Simulation summary

Ca6La4Y2O15 [C2/m]
functional: r²SCAN
heat of formation: -3.4 eV atom⁻¹

Si2ON2 [Cmc21]
functional: diffusion Monte Carlo on cohesion (with LDA's fixed nodes)
DMC cohesive energy: 6.24 eV atom⁻¹

MnBi [P4/mmm]
functional: r²SCAN
magnetic moment: 0.0 μB/atom
experimental value: MnBi (low-temperature phase (LTP), P63/mmc): saturation moment per atom 1.9 μB (low temperature, approximate, magnetometer)

TiRu2P3 [C2/m]
functional: r2SCAN+rVV10
magnetic moment: 0.0 μB/atom

Al2HfSe5 [P2_1/m]
functional: r2SCAN+rVV10
atomic volume: 24 A^3/atom

Ag5BiSeS3 [P2_1]
functional: r2SCAN+rVV10
mass per unit volume: 7.38 g/cm³
decomposition energy ΔEd (compound minus competing phases): 17 meV atom⁻¹
E_coh per atom: 3.22 eV atom⁻¹

Al2CrS4 [Fd-3m]
functional: r²SCAN
mass per unit volume: 3.03 g/cm³
decomposition energy ΔEd (compound minus competing phases): 76 meV atom⁻¹
E_coh per atom: 4.29 eV atom⁻¹
density of states at the Fermi energy: 0.44 per eV per atom
experimental value: density 3.19 g/cm³ (spinel, X-ray density)

SrMgTe2 [P-3m1]
functional: r2SCAN+rVV10
G-modulus: 25 GPa
Young's modulus E: 63 GPa